Computed values

HSE06//r2SCAN+rVV10 gives initially bare AlN(10-10), after replacing 4.3 N per nm² by 3 F each (0.93 nm² cell) (remark: a rebuilt layer, which a real surface needn't reach) a CBM of the slab's upper half vs. vacuum of -3.40 eV.